Computed values

BaGa2GeO6 in R3, ordered R3 structure with 33% unlike-atom pairs / TM / direction-averaged hole mass mh (harmonic mean): 1.491 m₀
In5GaAs3Sb3 in Pmm2, ε_biax = +1.5% in the (100) plane / r2SCAN / calculated band-gap energy: 0.00 eV
In3Al4P4Bi3 in R3m / r2SCAN / calculated density: 5.197 g/cm³ / average nearest-neighbour interatomic distance: 2.551 Å / unit cell dimension a: 3.810 Å / length of lattice vector c: 91.73 Å / avg. NN distance at the Bi site (4 neighbors): 3.280 Å
orthorhombic GeS in Pnma, +3.6% shear strain between [010] and [001] / r2SCAN+rVV10 (remark: doubtful) / effective mass of electrons: 0.32 m₀
Nb2Co2SiGe in P-4m2, -1.2% [001] uniaxial strain / DD-r2SCANH / calculated band-gap energy: 1.32 eV
Ta4RuFe3 in P4/mmm / r2SCAN / compression modulus: 226 GPa
NiPtAu2Ag4 in Pm, ε_biax = +3% in the (001) plane / CHGNet 0.3.0 (machine-learned potential) / average volume per atom: 17.2 Å3/atom
MnPd4Pt in C2/m, ε_biax = +1% in the (001) plane / PBEsol / maximum first-shell bond length around platinum: 2.771 Å / ε⊥ (normal to the (001) plane): -0.805 %
MoZrN2 in P-6m2 / r2SCAN / average DOS within approximately ±0.2 eV of the Fermi level: 0.397 states/eV per atom
Sn2TiGe3Se12 in P1 / LDA (remark: doubtful: it includes the strain energy of another functional's geometry) / ΔHf: -0.25 eV atom⁻¹
MoSn2 in Fddd / BLYP / calculated band-gap energy: 0.00 eV
Ba2P2O5 in P4/mmm / SCAN (remark: doubtful: it includes the strain energy of another functional's geometry) / ΔHf: -2.04 eV atom⁻¹